{"compound": "CdTe", "space_group": "#59", "lab value": "CdTe (F-43m): band gap 1.47 eV (300 K)", "method": "HSEsol+SOC", "theoretical smallest direct gap [eV]": 1.233}
{"compound": "scheelite-type CaMoO4", "space_group": "I41/a", "system": "Te substituting for Ca, 1 in 8", "method": "r²SCAN", "cell spin magnetic moment [μB]": 2, "maximum atom-resolved spin moment [μB]": 0.480}
{"compound": "IrAl₃", "space_group": "#194", "method": "HSE12s+SOC", "DOS within ~0.4 eV of EF [states/eV per atom]": 0.179}
{"compound": "ZnWO₄", "space_group": "#13", "system": "selenium substitutional on tungsten, 1 in 4", "method": "r²SCAN", "theoretical max. energy gap near EF [eV]": 2.374, "theoretical HOMO-LUMO energy gap ΔEHL [eV]": 2.374}
{"compound": "UMoC₂", "space_group": "#62", "system": "(0 0 1) facet, 5.5 Å film", "method": "r²SCAN", "DOS within ~0.2 eV of EF [states/eV per atom]": 1.016}
{"compound": "Ti6MnP2", "space_group": "P31m", "system": "W substituting for Ti (12-fold site), 1 in 18", "method": "PET-OMAD-S (machine-learned potential)", "substitution energy [eV]": 0.51}
{"compound": "CaNi₂Ga", "space_group": "#12", "system": "titanium substitutional on calcium (20-fold site), 1 in 9", "method": "r2SCAN+rVV10", "substitution energy [eV]": 1.04}
{"compound": "Pt2In3", "space_group": "P-3m1", "system": "Cu substituting for In (6-fold site), 1 in 18", "method": "HISS", "DOS within ~0.4 eV of EF [states/eV per atom]": 0.200}
{"compound": "CaAgAs", "space_group": "#189", "method": "PBEsol", "formation enthalpy [eV per atom]": -0.81}
{"compound": "ZnAlAsS", "space_group": "R3m", "system": "(11-20) surface, 5.9 Å film", "method": "HISS", "E_vac − E_VBM [eV]": 6.29}
{"compound": "HgBiAs", "space_group": "#156", "system": "(112̄0) facet, 10.2 Å film", "method": "HSE06", "theoretical bandgap [eV]": 0.76}
{"compound": "TiPt3Se8", "space_group": "P-3m1", "method": "GFN1-xTB (tight binding)", "DOS within ~0.4 eV of EF [states/eV per atom]": 0.711}
{"compound": "NaCl-type GaTe", "system": "boron substitutional on tellurium, 12.5% B", "method": "PBEsol", "lattice constant a [angstrom]": 5.685, "mean dopant–neighbour distance over the 6 closest atoms [angstrom]": 2.365, "atomic volume change ΔΩ/Ω0 [%]": -5.801}
{"compound": "Heusler ThAu₂In", "system": "(1 1 0) facet, 12.5 Å film", "method": "r²SCAN", "electron work function [eV]": 3.97}
{"compound": "Ba3Mn2S6", "space_group": "Fmmm", "method": "PBEsol", "lattice constant a [angstrom]": 6.541, "unit cell dimension b [angstrom]": 6.543, "c-axis lattice parameter [angstrom]": 24.78}
{"compound": "PtPd₃Se₈", "space_group": "#12", "method": "rVV10", "DOS within ~0.4 eV of EF [states/eV per atom]": 0.403}
{"compound": "InSn₃Te₄", "space_group": "#123", "system": "germanium substitutional on tin (site 1 of 2), 1 in 12", "method": "r²SCAN", "substitution energy [eV]": 0.61}
{"compound": "Fe4Co2SnSi", "space_group": "P-4m2", "system": "Ru substituting for Fe (13-fold site), 1 in 16", "method": "r²SCAN", "substitution energy [eV]": -0.49}
{"compound": "Ce₃CoAlS₇", "space_group": "#173", "method": "optB88-vdW+SOC", "DOS within ~0.4 eV of EF [states/eV per atom]": 1.629, "maximum atom-resolved spin moment [μB]": 1.392, "largest magnitude of the atomic orbital moment μL [μB]": 0.765}
{"compound": "skutterudite BaRu₄Sb₁₂", "system": "nickel substitutional on ruthenium, 1 in 8", "method": "PBEsol", "lattice constant a [angstrom]": 9.287, "mean dopant–neighbour distance over the 6 closest atoms [angstrom]": 2.600, "atomic volume change ΔΩ/Ω0 [%]": -0.583}
{"compound": "RuAgCuO₄", "space_group": "#74", "system": "cobalt substitutional on ruthenium, 1 in 4", "method": "r²SCAN", "DOS within ~0.4 eV of EF [states/eV per atom]": 0.366, "electron spin polarization in an energy window around EF [%]": -10.94, "cell spin magnetic moment [μB]": 6.708, "maximum atom-resolved spin moment [μB]": 1.562}
{"compound": "FeF₂", "system": "(001) film, about 10 Å thick", "method": "r²SCAN", "remark": "not the ground state", "magnetization M [μB per atom]": 1.33}
{"compound": "Na₅MoNO₄", "space_group": "#63", "system": "arsenic substitutional on nitrogen, 1 in 4", "method": "r²SCAN", "substitution energy [eV]": 0.98}
{"compound": "FrBrCl₃", "space_group": "#1", "system": "neutral missing chlorine atom (site 1 of 6), 30-atom cell, from the pure elements", "method": "HSE06", "remark": "doubtful: it includes the strain energy of another functional's geometry", "formation enthalpy [eV]": 0.94}
{"compound": "La₈As₄PSe₃", "space_group": "#166", "system": "strontium substitutional on lanthanum (next to 3 As and 3 Se), 1 in 16", "method": "PBEsol", "substitution energy [eV]": 0.40}
{"compound": "YSeF", "space_group": "P21/m", "method": "LDA", "theoretical max. energy gap near EF [eV]": 1.989, "theoretical HOMO-LUMO energy gap ΔEHL [eV]": 1.989}
{"compound": "Ba2NiCu", "space_group": "R3m", "system": "neutral Cu vacancy, 28-atom cell, from the pure elements", "method": "SevenNet-l3i5 (machine-learned potential)", "formation enthalpy [eV]": 0.25}
{"compound": "KNa₂ScI₆", "space_group": "#146", "system": "neutral missing sodium atom (site 1 of 2), 30-atom cell, from the pure elements", "method": "N12", "remark": "doubtful: it includes the strain energy of another functional's geometry", "formation enthalpy [eV]": 2.97}
{"compound": "LiTaIrAl", "space_group": "#216", "system": "neutral missing tantalum atom, 32-atom cell, from the pure elements", "method": "r2SCAN+rVV10", "formation enthalpy [eV]": 3.17}
{"compound": "ZrHf₂S", "space_group": "#63", "method": "HSE06", "DOS within ~0.4 eV of EF [states/eV per atom]": 0.422, "G_VRH [GPa]": 66.98, "Hill-averaged Young's modulus [GPa]": 171.8, "polycrystalline Poisson's ratio ν (Hill average)": 0.282, "polycrystalline longitudinal elastic wave velocity vl [km/s]": 4.588, "aggregate shear-wave velocity VS [km/s]": 2.526}
{"compound": "laurionite-type HPbOI", "system": "(0 1 0) facet, 8.3 Å film", "method": "HSE06", "E_vac − E_VBM [eV]": 5.82}
{"compound": "geikielite (MgTiO₃)", "system": "(101̄1) facet, 4.2 Å film", "lab value": "bulk MgTiO3 (geikielite, R-3): band gap 3.7 eV", "method": "HSE06", "theoretical smallest direct gap [eV]": 5.228}